Ba2TiMoO6 [Fm-3m] / MACE-MPA-0 (machine-learned potential) (remark: without LO-TO splitting) / top zone-centre optical mode: 687 cm-1
BaHg2Bi4 [Cmmm] / optB88-vdW (remark: doubtful) / average DOS within approximately ±0.2 eV of the Fermi level: 0.461 states/eV per atom
HfTi3Sn2 [P-3m1] / SCAN (remark: doubtful: the average over energy may be far from the value at the Fermi level itself, and can even change the other way) / average DOS within approximately ±0.4 eV of the Fermi level: 0.809 states/eV per atom
CdCu2I4 [I-42m] / LDA / mh* (harmonic average over directions): 0.473 mₑ